Computed values

Formula & Space group & System & Theory & Result \\
\hline
Ge3SiO8 & Cmmm & temperature: 300 & Boltzmann equation in r2SCAN & average κL (r2SCAN, 300 K) 39.4 W m⁻¹ K⁻¹; lowest directional κL at 300 K (r2SCAN, phonon BTE) 33.61 W m⁻¹ K⁻¹; ratio of largest to smallest principal lattice thermal conductivity at 300 K from the phonon Boltzmann equation at the r²SCAN level 1.42; ⟨Γ/ω⟩ (phonon BTE, r2SCAN, 300 K) 0.78 %; wave-like tunneling fraction of the lattice thermal conductivity at 300 K from the Boltzmann transport equation with r2SCAN 1.21 % \\
ZrBeSi & P63/mmc & - & DFT (r2SCAN) & net magnetization 0.00 μ_B/atom \\